DFT results

compound; space group; case; functional; remark; result
Zr2CoGe(010) slab; P2_1/m; 11.2 Å thin film; MACE-MPA-0 (machine-learned potential); -; surface energy per unit area 1.75 J m⁻²
MnHgC4N4Se4; P1; substitutional P on the Se site, 1 of 8 replaced; LDA; doubtful: the run may have ended in a false, metastable or unconverged electronic or spin state; cell spin magnetic moment 11 Bohr magnetons